Calculated properties

| Compound | System | Functional | Remark | (+2/+1) charge transition level above the VBM of monoclinic HfO2 [eV] | (+1/0) charge transition level above the VBM of monoclinic HfO2 [eV] | (0/-1) charge transition level above the VBM of monoclinic HfO2 [eV] |
|---|---|---|---|---|---|---|
| O vacancy near the interface between monoclinic HfO2(001) and amorphous SiO2, HfO2 on top | at a depth of 1.5 Å in monoclinic HfO2 from interface 1 | HISS | one site in one model; the same calculation in HSE06 missed its lab check | 3.93 | 4.61 | 6.09 |